Simulation summary

When SOBr2 [P21/m] is calculated with MACE-MPA-0+D3(BJ) (machine-learned potential), the arithmetic mean of the Voigt and Reuss shear moduli is 5.51 GPa, the VRH-averaged elastic modulus E is 14.16 GPa and the Poisson's ratio (Voigt–Reuss–Hill average) is 0.285.